Computed values

DFT-r2SCAN predicts that Al3FeNb2 (space group R-3m) has a volumetric mass density of 5.90 g cm⁻³, an energy relative to competing phases of -31 meV per atom, an atomisation energy per atom of 5.12 eV/atom and a DOS at E_F of 0.44 per eV per atom.
r2SCAN+rVV10 gives Pu2Ba3O7 (space group Cmc2_1) a volumetric mass density of 7.90 g cm⁻³, an energy relative to competing phases of -3 meV per atom and an atomisation energy per atom of 6.13 eV/atom.
DFT-r2SCAN predicts that CoFe6Ge (space group R-3m) has a volumetric mass density of 8.20 g cm⁻³, an energy relative to competing phases of 20 meV per atom, an atomisation energy per atom of 4.66 eV/atom and a DOS at E_F of 0.54 per eV per atom.
DFT-r2SCAN gives Zr2AgZn (space group Fm-3m) a volumetric mass density of 7.56 g cm⁻³, an energy relative to competing phases of 115 meV per atom, an atomisation energy per atom of 4.04 eV/atom and a DOS at E_F of 0.87 per eV per atom.
r2SCAN+rVV10 predicts that SnNiLi (space group F-43m) has a volumetric mass density of 6.01 g cm⁻³, an energy relative to competing phases of 208 meV per atom, an atomisation energy per atom of 3.46 eV/atom and a DOS at E_F of 0.53 per eV per atom.
DFT-r2SCAN predicts that NaSr4GdYAlB6O18 (space group P1) has a volumetric mass density of 4.40 g cm⁻³, an energy relative to competing phases of 15 meV per atom and an atomisation energy per atom of 6.48 eV/atom.
DFT-r2SCAN predicts that Sn2K2O3 (space group C2/m) has a volumetric mass density of 4.11 g cm⁻³, an energy relative to competing phases of -52 meV per atom and an atomisation energy per atom of 3.96 eV/atom. As measured, Sn2K2O3 (rhombohedral, R-3m) has a density of 3.98 g/cm³.
DFT-r2SCAN gives Ir5Ni2Co (space group P-4m2) a volumetric mass density of 18.16 g cm⁻³, an energy relative to competing phases of 45 meV per atom, an atomisation energy per atom of 6.17 eV/atom and a DOS at E_F of 1.07 per eV per atom.